{"formula": "fcc palladium", "xc": "DFT (PBE)", "intraband plasma frequency ωp (isotropic average) [eV]": 7.459, "ρ × λ (directional average) [10⁻¹⁶ Ω m²]": 4.120, "measured": "plasma energy = 5.67 eV (from infrared Drude fit, optical)"}